At the r²SCAN+rVV10 level, the reaction Cl* + H* → HCl(g) (recombinative desorption) at the two atoms of one dimer (Si-Cl and C-H) on otherwise H-passivated Si(001)-2×1 surface (periodic surface cell, 2.36 nm²) (remark: not checked against measurements) shows an E_rxn to fully separated products of 3.21 eV, a pre-desorption reaction energy (to adsorbed products) of 2.82 eV and a desorption energy of the gas-phase product of 0.40 eV.

At the rev-vdW-DF2 level, surface decomposition of SiBr₂I* to SiBrI* + Br* on the Si termination of Mo₅Si₃(110) (remark: not checked against measurements) shows a Δ_rE for separately adsorbed species of -0.87 eV.

At the RPBE//rev-vdW-DF2 level, cyclo[CCHCHCH(O)CHCH]* + * → cyclo[CCCHCH(O)CHCH]* + H* over Ru(101̄5) (remark: not checked against measurements) shows a Δ_rE for separately adsorbed species of 0.06 eV.

At the RPBE//rev-vdW-DF2 level, the reaction Mo(NH2)Cp2* → MoCp2* + NH2* on Mo/N-terminated β-Mo2N(001) (remark: this method puts whole depositions too far uphill) shows a Δ_rE for separately adsorbed species of -0.32 eV.

At the r²SCAN+rVV10//rev-vdW-DF2 level, the reaction CCH₂CH₂CCCH₂CHC* + O* → CCH₂CH₂CCCHCHC* + OH* on the Ir(111) surface (remark: not checked against measurements) shows a Δ_rE for separately adsorbed species of 0.40 eV.

At the rev-vdW-DF2 level, the splitting of surface-bound NH into hydrogen and nitrogen adatoms on the (111) face of rhodium precovered with 13.9 fluorine atoms per square nanometer (cell cross-section 1.01 nm^2) (remark: not checked against measurements; an adsorbed atom has sunk below the surface) shows a Δ_rE for separately adsorbed species of 1.22 eV.

According to r²SCAN+rVV10//rev-vdW-DF2, the reaction AlH(MeCp)* → AlH* + (MeCp)* on Al/Sc-terminated Al3Sc(111) (remark: this method puts whole depositions too far uphill) has a Δ_rE for separately adsorbed species of -0.31 eV.

At the rev-vdW-DF2//r²SCAN+rVV10 level, the reaction MoO2Cl2 → MoO2Cl* + Cl* at a full inhibitor layer of HCOOH (bound by HCOOH → CHO2* + ½ H2; 5.6 per nm²) on bare TiN(100) (1.78 nm² cell) (remark: not checked against measurements; other bonds change too; the inhibitors move aside, over an unknown barrier) shows a ΔE, separated reactants → adsorbed products of 0.14 eV.